clean (0001) surface of cobalt, Ti atom (in C6H18N3Ti; bonded to 3 N, and to 2 Co of the surface) of the adsorbed product of the step Ti(NMe2)4 → Ti(NMe2)3* + NMe2*, areal coverage of 1.19 per square nanometer
functional: r²SCAN ΔSCF on r²SCAN+rVV10 geometries
remark: its lab check passed, but had no case like this; its calibration, in a metal, may not carry over; the product may have lower forms; less sure for a transition metal in a compound
BE(Ti 2p3/2) relative to the Fermi edge with single-line experimental calibration: 454.63 eV

the gas-phase protolysis Ga(CH3)3 + HN(CH3)2 → Ga(N(CH3)2)(CH3)2 + CH4
functional: transition-state theory with Eckart tunneling on ωB97M-V//ωB97X-D3(BJ)
remark: this method missed its lab check on rates
log10 k at 100 °C (high-pressure limit, k in cm³ molecule⁻¹ s⁻¹): -22.3
log10 k at 200 °C (high-pressure limit, k in cm³ molecule⁻¹ s⁻¹): -20.8
log10 k at 300 °C (high-pressure limit, k in cm³ molecule⁻¹ s⁻¹): -19.7
log10 k at 400 °C (high-pressure limit, k in cm³ molecule⁻¹ s⁻¹): -18.9